First-principles data

Formula & Symmetry & Case & Functional & Surface formation energy [J/m^2] \\
\hline
Pd₂₁Ge₈ & I4₁/a, tetragonal & (101) face & r²SCAN+rVV10 & 1.73 \\
V₁₂CrSi₃ & Pmmm, orthorhombic & (101) face & r2SCAN & 2.55 \\
cubic lead scandium tantalum oxide & Fm3̄m, cubic & (100) face & r2SCAN & 1.05 \\
Li₃Mg₈Ag & C2/m, monoclinic & (111) face & r2SCAN & 0.82 \\
Cd₂TeO₅ & C2/c, monoclinic & (110) face & r2SCAN & 0.93 \\
CdSO₄ (anhydrous cadmium sulfate) & Cmcm, orthorhombic & (011) face & r2SCAN & 0.52 \\
Ca₃Ag₂Sn₃ & Cmcm, orthorhombic & (010) face & r2SCAN & 0.64 \\
PtSnS & P2₁3, cubic & (210) face & r2SCAN & 1.06 \\